Calculated properties

At the PBEsol level, HfNbC2 (space group P4/mmm, No. 123) shows a near-Fermi-level density of states (DOS, window half-width ≈ 0.2 eV) of 0.298 states/eV per atom, an average Fermi velocity of 7.072 10⁵ m/s, a G_Hill of 212.3 GPa, a polycrystalline Young's modulus (Hill) of 510.1 GPa, a stiffness matrix element C11 of 549.3 GPa and a stiffness matrix element C12 of 189.6 GPa. At the LDA level, RhO2 (space group P42/mnm, No. 136) shows a near-Fermi-level density of states (DOS, window half-width ≈ 0.2 eV) of 0.583 states/eV per atom. At the r2SCAN level, Ti2CS MAX phase shows a near-Fermi-level density of states (DOS, window half-width ≈ 0.2 eV) of 0.257 states/eV per atom. At the RPBE level, gamma-TiAl (space group P4/mmm) shows a near-Fermi-level density of states (DOS, window half-width ≈ 0.2 eV) of 0.914 states/eV per atom, an average Fermi velocity of 3.670 10⁵ m/s, an unscreened plasma energy averaged over polarisation directions of 4.755 eV, an in-plane Drude plasma frequency of 4.944 eV, a Drude plasma frequency for light polarized along c of 4.350 eV and a direction-averaged ρλ of 9.107 10⁻¹⁶ Ω m².